First-principles data

Within r2SCAN+rVV10, the etch step (*O)3SiH + HF(g) + H2O(g) → (*O)3SiF + H2(g) + H2O(g) (HF replacing H, with H2O as the proton's relay) on α-cristobalite SiO2(101) with 4.9 Si-H per nm² (1.63 nm² surface cell) (remark: not checked against measurements) is found to have a simultaneous adsorption energy of both reactant molecules (below zero when bound) of -0.84 eV, a reaction energy from separated reactants to separated products of -1.50 eV, an E(adsorbed products) − E(separated reactants) of -1.73 eV and a product desorption energy (total for both gas molecules) of 0.23 eV.